Computed values

At the harmonic transition-state theory on RPBE//rev-vdW-DF2 level, Ir(COD)(Cp)(ads) → Ir(cyclo[CH2CH2CHCHCH2CHCHCH])(Cp)(ads) + H(ads) on Ir(100) (cod: 1,5-cyclooctadiene) (remark: an adsorbate's ring lies on the surface, and has nearly left its metal) shows a log10 of the reverse reaction rate per site in s⁻¹ at unit coverages and 300 °C of -8.9.
According to rev-vdW-DF2, Al-terminated Al3Ta(110) with H at the transition state for inward diffusion (H at 1.4 at./nm², between its strongest binding sites 0 to 2.15 Å and 2.15 to 5 Å under the surface) has a perpendicular height of hydrogen measured from the outermost atoms of the clean surface of -1.68 Å, a shortest d(H–Al) of 1.78 Å, a shortest d(H–Ta) of 1.86 Å and a H Bader charge of -1.04 e.
At the rev-vdW-DF2 level, adsorbed NH3 on Si-terminated NbSi2(10-12) carrying 5.9 pre-adsorbed N per nm² (slab cell with a surface area of 1.53 nm²) (remark: the surface itself rearranges; the layer rearranges into a lower form than its reference; an adsorbed state may be short-lived) shows a minimum bond length from adsorbed-species nitrogen to surface silicon of 1.99 Å and a r(N–H) within the adsorbate of 1.03 Å.
At the level of a mean-field microkinetic model on RPBE//rev-vdW-DF2 (worse than guessing on published processes), thermal ALD of Mo2N on Mo/N-terminated β-Mo2N(001) from MoCl5, then NH3 (doses: 10 Pa for 2 s then 100 Pa for 10 s, with 5 s purges) (remark: this model missed its lab check; the model lacks some of a nitride's states, so a lack of growth may be false; saturation is unsure, as dense layers rebuild the surface; no growth of Mo2N; that may be false, as this functional puts deposition too far uphill) shows a net Mo GPC at 400 °C of -0.024 atoms/nm² and a net N GPC at 400 °C of 0.00 atoms/nm².
At the r2SCAN ΔSCF on r2SCAN+rVV10 geometries level, a surface Ni atom (bonded to 9 Ni, and to N of the adsorbate; 0.1 Å above the adsorbate-free surface's top heavy atom) beside the adsorbed product of the step NH3 → NH2* + H* (NH3 dissociates at a bond to H) on bare Ni(111) (coverage 1.20 per nm²) (remark: the product may have lower forms; about the mean of a spin-split line) shows a binding energy offset of the nickel 2p3/2 photoemission peak from the substrate's own peak of 0.18 eV, a Ni 2p3/2 CLS in the initial-state approximation, relative to the substrate peak of -0.10 eV and a final-state contribution to the Ni 2p3/2 core-level shift relative to the substrate peak of 0.28 eV.
According to PBE0-D3(BJ) on r2SCAN+rVV10 geometries, the reaction In-O + NH3 → In-NH2 + H-O of one molecule with one In-O bond in InGaZnO4 (amorphous) (one representative 2.13 Å In–O bond, attacked In bonded to 5 O, leaving O bonded to 1 Ga, 2 Zn and 1 In at 110°, 114° and 116° to the bond) (remark: a learned potential made the glass) has a calculated Γ-point band gap of the cell before the molecule is introduced of 3.42 eV, a calculated zone-center band gap of the supercell with the intact molecule next to the reaction site of 3.40 eV, a calculated band gap E_g at Γ for the transition structure of 2.67 eV and a calculated Γ-point band gap of the product supercell of 3.28 eV.
According to transition-state theory on HSE06-D3(BJ)//r2SCAN+rVV10, the reaction NH2* → NH* + H* (decomposition of an adsorbed fragment; the group's H moves to a surface Ge atom that is two bonds from its site, and its N atom bonds to a surface Ge atom that is bonded to its site) at neighbouring atoms of two dimers in one row (Ge-NH2 and Ge-H) on otherwise uncovered germanium (001) surface with 2×1 periodicity (in-plane supercell area 2.56 nm²) (remark: r2SCAN+rVV10 missed its lab check on barriers; a spin crossing wasn't calculated; a state with two lone dangling bonds may have a lower, spin-polarized form; may be too high, as neighbouring dimers tilt alike at a saddle) has a common logarithm of the reaction rate constant over the barrier (s⁻¹) at T = 300 °C of -5.1, a common logarithm of the reaction rate constant over the barrier (s⁻¹) at T = 400 °C of -2.5 and a common logarithm of the reaction rate constant over the barrier (s⁻¹) at T = 500 °C of -0.6.
At the rev-vdW-DF2 level, Ru(C2H5)F4(ads) on RuAl(110) with Al/Ru termination (remark: some starts fell apart, so it may be short-lived) shows a d_min(Ru_ads-Ru_surf) of 2.40 Å, a minimum bond length from adsorbed-species ruthenium to surface aluminum of 3.10 Å, a minimum bond length from adsorbed-species fluorine to surface aluminum of 1.82 Å, a r(Ru–C) within the adsorbate of 2.08 Å, a carbon–carbon bond length in the adsorbate of 1.51 Å and a d_max(Ru-F) within the adsorbate of 2.16 Å.
According to ωB97M-V/C-PCM//B3LYP-D4, aqueous cleavage of the Hf-O bond in Hf(OH)3-OZr(OH)3 (cluster model of doped or mixed HfO2) by HF with H3O⁺ (3 further explicit waters, etchant at 1 mol/L, its parts already together, a second alternative to the lowest path found, a path on which the metal first binds the new group) (remark: this method missed its lab check; the metal has fewer neighbors than in many solids, so may react far more easily than its film; the metal may hold too few waters; ωB97M-V's barriers on metals are below measured ones; forms with a further bridge, which can be much lower, were left out) has an effective activation Gibbs energy at 25 °C (maximum rise above the lowest preceding minimum, reactants included) of 71.5 kJ mol⁻¹.
According to r2SCAN, a Ti vacancy (V_Ti) in rutile TiO2 in P42/mnm, No. 136 (net spin moment: 1 μB for charge -1, 0 μB for charge -2, metastable defect configuration for charge -2) (remark: one charge is never the lowest (negative U); depends on the cell's size) has a ΔQ in the one-dimensional configuration coordinate diagram (-1/-2) of 2.91 amu^½ Å and a largest atomic displacement between the -1 and -2 charge states of 0.20 Å.
At the TASK level, near-interface V_O, a-Al2O3 on bixbyite In2O3(001) (within a-Al2O3, 3.1 Å beyond interface 2, first shell of 3 Al) (remark: one site in one model; not converged with the cell's size; a lower structure may be missing; the same calculation in HSE06 missed its lab check) shows an effective electron correlation energy, U_eff, of the defect in charge state +1 of -1.25 eV.
According to HSE06, the H–P complex (H_i–P_Si) in ZrSiO4 in I41/amd, No. 141 (charge -1, spin 1/2, about C1 symmetry, nucleus: O with 1 Si at 1.61 Å and 2 Zr at 2.20 to 2.22 Å, 2.22 Å from the atom with the most spin) (remark: this charge is never the stable one; the sign means little, as η is near 1) has an oxygen-17 quadrupole coupling constant (QCC) of 2.70 MHz and an electric field gradient asymmetry parameter of 0.97.
At the HSE06-D3(BJ)//r2SCAN+rVV10 level, the etch step (*Ge)2(*SiH)Ge• + HBr(g) → (*Ge)2(*SiH)GeBr + H(g) (the dangling bond taking Br from HBr) on (2×1)-reconstructed Si0.5Ge0.5(100) surface with each dimer atom terminated by one hydrogen atom (A_cell = 1.22 nm²) (remark: this method missed its lab check on barriers; a lower path may exist; no saddle was found; one random arrangement of the alloy; semilocal DFT tends to lower or remove radicals' barriers) shows an activation barrier relative to the adsorbed reactants of 0.80 eV.
At the HSE06 on r2SCAN geometries level, an In atom (bonded to 5 O; 2.71 Å from the defect) at interstitial H (charge +1; as a hydroxyl; nearest metals In at 2.6 Å, In at 2.7 Å, Ga at 2.7 Å, In at 2.8 Å and In at 3.0 Å) in In-Ga-Zn oxide (amorphous, 2:1:2 metal atomic ratio) (remark: such values missed their lab check, which had only other elements; a learned potential made the glass; the sign means little, as η is near 1) shows a nuclear quadrupole interaction constant C_Q(¹¹⁵In) of 174 MHz.
According to r2SCAN, a Zn atom (bonded to 4 O; 3.79 Å from the defect) at an O vacancy with one H 2.2 Å away (charge -1; as H on metal; the missing O was bonded to 1 Ga and 2 Zn; the metals nearest to the vacant site are In at 1.6 Å, In at 1.8 Å, Ga at 2.5 Å, Zn at 2.6 Å and Zn at 3.2 Å) in amorphous In-Ga-Zn oxide (In:Ga:Zn = 2:1:3) (remark: not checked against measurements; a learned potential made the glass; the structure isn't a minimum in HSE06; metals trap two of the electrons, and in HSE06 such forms are almost never as stable as charge +1; includes a lasting rearrangement of the glass; without the cell's charged background, about 0.2 eV higher per unit of positive charge; with the core hole its sign may differ) has a Zn 1s BE shift (initial state only) vs. mean Zn BE of the defect-free film of 0.15 eV and an initial-state Zn 1s core-level shift (CLS) from the same atom's binding energy in the pristine structure of -0.07 eV.
At the LAK on r2SCAN geometries level, an O atom (bonded to 2 In and 2 Zn at 1.85 to 2.18 Å) in amorphous In-Zn oxide (In:Zn = 1:2) (defect-free, quenched sample 7) (remark: such values missed their lab check; a learned potential made the glass) shows a ¹⁷O NMR quadrupolar coupling parameter C_Q of -2.08 MHz.
At the dielectric-dependent r2SCAN hybrid on r2SCAN geometries level, tin on the cadmium sublattice at the Te-core 30° Shockley partial dislocation in CdTe in F-43m, No. 216 (dislocation with b = 1/6⟨112⟩ and u = ⟨110⟩ on the (111) slip plane, lowest-energy core found, one defect per 18.5 Å of dislocation) (remark: the same calculation in r2SCAN missed its lab check in Si; includes the potential of a charged line, which depends on the cell) shows a binding energy to the dislocation, positive if they attract, Fermi level 57% of the way up the gap, charge +2 at the core and +1 in the bulk of 0.81 eV.
At the HSE06 level, Cu incorporated on the Ga sublattice (Cu_Ga) in CuAu-I ordered InGaAs2 (overall spin moment 1 μB when the defect charge is -1, 0 μB when it is -2) shows a (−1/−2) thermodynamic transition level above the valence band edge of 0.46 eV and a (−1/−2) thermodynamic transition level below the conduction band edge of 0.17 eV.
According to PW6B95-D3(BJ)//ωB97X-D3(BJ), the gas-phase protolysis SiF(CH3)2(N(CH3)2) + HF → SiF2(CH3)(N(CH3)2) + CH4 (remark: the same calculation in ωB97M-V missed its lab check on activation energies) has an enthalpy barrier at 298 K with respect to the free reactants on the singlet potential energy surface of 114.2 kJ mol⁻¹.
According to LAK on r2SCAN geometries, an In atom (bonded to 6 O; 3.88 Å from the defect) at an O vacancy (charge 0; the missing O was bonded to 1 In and 2 Ga; nearest metals In at 1.5 Å, Ga at 1.9 Å, In at 3.2 Å, Ga at 3.2 Å and Ga at 3.4 Å) in amorphous In-Ga mixed oxide with a molar In-to-Ga ratio of 2:1 (remark: such values missed their lab check, which had only other elements; a learned potential made the glass; includes a lasting rearrangement of the glass) has a nuclear quadrupole interaction constant C_Q(¹¹⁵In) of 329 MHz.
At the r2SCAN level, a Zn atom (with a share of the trapped electrons; neighbours O at 1.96, 2.04 and 2.10 Å; nearest metal Ga at 2.44 Å; 3.69 Å from the defect) at interstitial H (charge -1; as a hydroxyl; nearest metals Ga at 2.4 Å, Zn at 2.5 Å, Zn at 2.5 Å, Zn at 2.7 Å and Zn at 2.7 Å) in amorphous Ga-Zn mixed oxide with a molar Ga-to-Zn ratio of 1:2 (remark: a learned potential made the glass; metals trap two of the electrons, and in HSE06 such forms are almost never as stable as charge +1; includes a lasting rearrangement of the glass) shows an increase in s-electron count within the atomic sphere relative to the same atom without the defect of 0.07.
At the HSE06 ΔSCF on r2SCAN+rVV10 geometries level, an In atom (bonded to 3 C, and to O of the surface) of intact adsorbed InMe3 on α-quartz SiO2(10-10) with 7.6 vicinal silanols per nm² (surface coverage 0.76 nm⁻²) (remark: not checked against measurements) shows an In 3d5/2 chemical shift with respect to In bonded to 3 C in trimethylindium (TMI) vapor of -0.94 eV.
At the PBE0-D3(BJ) on r2SCAN+rVV10 geometries level, the reaction S-S + H2O → S-OH + H-S of one molecule with one S-S bond in GeS2 (amorphous) (representative site, S–S bond 2.02 Å, attacked S bound to 1 S and 1 Ge, leaving S bound to 1 S and 1 Ge at 105° to the bond) (remark: the same calculation in r2SCAN+rVV10 missed its lab check on reaction energies; a learned potential made the glass) shows a reaction energy relative to the gas-phase molecule and the pristine glass (negative = exothermic) of 0.71 eV.
At the PBEsol on HSE06 geometries level, the H–F complex (H_i–F_O) in θ-Al2O3 in C2/m, No. 12 (charge +1, spin 1/2, on the O site with 3 Al at a mean 1.83 Å, about C1 symmetry, nucleus: O with 4 Al at 1.77 to 2.00 Å, 2.25 Å from the atom with the most spin) (remark: this charge is never the stable one) shows a ¹⁷O isotropic hyperfine coupling constant of -28.3 MHz, an axial component of the ¹⁷O hyperfine tensor, (A∥ − A_iso)/2 of -6.15 MHz, an oxygen-17 quadrupole coupling constant (QCC) of -0.74 MHz and a net spin within the atom's Voronoi cell of 0.036 electrons.